{"formula": "Tl3Cd2Cl7", "sg": "I4/mmm", "xc": "HISS+SOC", "remark": "without LO-TO splitting", "top zone-centre optical mode [1/cm]": 248}
{"formula": "Cu₂CdZrS₂Se₂", "sg": "Fmm2", "xc": "DFT (LDA)", "average electron effective mass [m0]": 0.75}
{"formula": "AcScSeO₆", "sg": "P312", "xc": "optB88-vdW", "direction-averaged hole mass mh (harmonic mean) [m0]": 1.506}
{"formula": "AgCoSeS", "sg": "Cm", "xc": "DFT-PBEsol", "average volume per atom [A^3/atom]": 18}
{"formula": "Sc2ZrZn", "sg": "P4mm", "xc": "MACE-MPA-0 (machine-learned potential)", "GH [GPa]": 29.09, "Hill Young's modulus EH [GPa]": 74.13, "elastic stiffness constant C11 [GPa]": 94.77, "elastic stiffness constant C12 [GPa]": 21.73, "elastic stiffness constant C13 [GPa]": 48.40, "elastic stiffness constant C33 [GPa]": 66.17}
{"formula": "Bi2In2S5O", "sg": "P1", "case": "-2.25% biaxial strain in the (010) plane", "xc": "DFT-r2SCAN", "longest O–neighbour distance in the first coordination sphere [Å]": 2.309, "εzz (z normal to the (010) plane) [%]": 2.854}
{"formula": "AsTaO₄", "sg": "Cmc2₁", "xc": "DFT-r2SCAN", "mass density [g/cm3]": 6.791, "nearest-neighbor distance averaged over all atoms [Å]": 1.883, "a-axis lattice constant [Å]": 3.897, "lattice parameter b [Å]": 14.37, "c [Å]": 5.586, "average distance from the As site to its 6 nearest neighbors [Å]": 2.319}
{"formula": "Ti₃ZnN", "sg": "Pm-3m", "xc": "MS1", "average volume per atom [A^3/atom]": 14}